DFT results

Y3AsS2(10-10) (P-3m1), 3.4 Å thin film; DFT (PBEsol) (remark: doubtful); D(E) averaged from about 0.2 eV below to about 0.2 eV above E_F: 0.160 states/eV per atom
In2S2Se, atomically thin sheet; hybrid DFT (HSE06); theoretical largest eigenvalue gap in the neighborhood of the Fermi level: 1.378 eV; theoretical HOMO-LUMO gap: 1.378 eV
Ga5InSb6 (P2), Sn substitutional on Ga (site 2 of 3), 1 out of 10; DFT (r2SCAN); theoretical HOMO-LUMO gap: 0.000 eV
WMo2Se2Te4 (P3m1), P substituting for Te (site 2 of 4), 1 in 28; r2SCAN+rVV10; substitution energy: 0.51 eV
InSb4Te7 (P-3m1), neutral Te monovacancy (site 4 of 4), 36 atoms per supercell, pure elements as reference; DFT (LDA) (remark: doubtful: it includes the strain energy of another functional's geometry); formation energy: 1.68 eV
In5CP3N (Cm); PET-OMAD-S (machine-learned potential) (remark: doubtful: the cell and its end members may not have kept one structure); In5CN4–In5CP4 mixing energy (I4/m endmembers as reference): 63.33 meV/atom
CdBa2P2(110) (Cmc2_1), 12.9 Å thin film; DFT (r2SCAN); EA: 1.54 eV
Sn2Al2GaRhSc3(010) (Amm2), 12.0 Å thin film; rev-vdW-DF2; vacuum work function: 3.76 eV
indium vanadate-V; TM; theoretical largest eigenvalue gap in the neighborhood of the Fermi level: 1.870 eV; theoretical HOMO-LUMO gap: 1.870 eV
Ir3Ca5O12 (P-62m), Li substitutional on Ca (6-fold site), 1 out of 10; SevenNet-l3i5 (machine-learned potential); substitution energy: 3.39 eV
ZrWMo2S8 (P3m1), neutral S vacancy (site 4 of 8), 36-atom cell; GFN1-xTB (tight binding) (remark: doubtful: it relaxed to a cell whose proportions differ from the given one's by over 8%); D(E) averaged from about 0.4 eV below to about 0.4 eV above E_F: 0.277 states/eV per atom
Ag2Au4Ca (I4/mmm), neutral Ag self-interstitial, 28 atoms per supercell, pure elements as reference; PET-MAD-S 1.6 (machine-learned potential); formation energy: 2.13 eV
Cu4SrBa3O6 (P1); hybrid DFT (HSE06); volume per atom: 20.6 Å³ per atom
MoW2NbS8 (Pm), atomically thin sheet, 2L; rVV10; theoretical electronic band gap: 0.00 eV
PtCu5Zn6 (Immm), (001) surface, 11.5 Å film; SG4; D(E) averaged from about 0.2 eV below to about 0.2 eV above E_F: 0.353 states/eV per atom
SbGaSe2Te, atomically thin sheet; DFT (PBEsol); lattice parameter a: 3.909 angstrom; unit-cell parameter b: 6.957 angstrom; vertical distance between the top and bottom atoms: 7.314 angstrom
Ca2HfZrSb4 (P2/m), neutral Zr-on-Hf antisite, 32-atom cell, from the pure elements; AM05 (remark: doubtful: it includes the strain energy of another functional's geometry); formation energy: -0.34 eV
Ba2AgCu (P-1); DFT (r2SCAN); lattice parameter a: 4.709 angstrom; unit-cell parameter b: 6.753 angstrom; length of lattice vector c: 9.302 angstrom
InHg2AgS4(010) (Cm), 10.3 Å thin film; hybrid DFT (HSE06); theoretical direct gap E_g,dir: 1.768 eV
VZrN2 (I4_1/amd), Fe substitutional on vanadium, 1 out of 8; DFT (r2SCAN) (remark: not the ground state); lattice parameter a: 4.448 angstrom; length of lattice vector c: 8.787 angstrom; average distance from the dopant site to its 6 nearest neighbors: 2.242 angstrom; ΔV_atom/V_atom: 0.084 %
Ba4SbTe2Cl (I4/mmm); hybrid DFT (HSE06); theoretical direct gap E_g,dir: 1.235 eV
GaInPAs (P-4m2), Ge substitutional on P (next to 4 In), 1 out of 8; hybrid DFT (HSE06) (remark: doubtful); total magnetization of the cell: 1 Bohr magnetons
NbTi4N4 (I4/m); r2SCAN+SOC; D(E) averaged from about 0.4 eV below to about 0.4 eV above E_F: 0.427 states/eV per atom
W5NbTa3 (Imm2); DFT (PBEsol); formation enthalpy: -0.07 eV per atom
SnTeS4 (Pmn21), sheet, 1 layer; PBEsol+D3(BJ); EA: 5.17 eV
Zn5CdTe6 (R3), Ga substitutional on Zn (site 3 of 3), 1 out of 20; DFT (PBEsol) (remark: doubtful); total magnetization of the cell: 0.247 Bohr magnetons; largest single-site spin moment (m_max): 0.052 Bohr magnetons
Sn2VMoS8 (P3m1), Br substitutional on S (site 2 of 8), 1 out of 32; DFT (LDA) (remark: doubtful: it includes the strain energy of another functional's geometry); substitution energy: -0.76 eV
Pd5V4(001) (I4/mmm), 7.4 Å thin film; DFT (r2SCAN); vacuum work function: 4.33 eV
Nb3Ag2Se6Te(010) (Amm2), 15.2 Å thin film; DFT (r2SCAN); vacuum work function: 4.32 eV
CuRh3 (P-6m2); r2SCAN+SOC; D(E) averaged from about 0.4 eV below to about 0.4 eV above E_F: 1.419 states/eV per atom
Ti6CN (P-31c), neutral C vacancy, 48-atom cell, from the pure elements; DFT (r2SCAN); formation energy: 2.18 eV
AlPt3Mg2 (Cmmm), Cd substitutional on Mg (site 3 of 3), 1 out of 12; DFT (LDA) (remark: doubtful: it includes the strain energy of another functional's geometry); substitution energy: 0.95 eV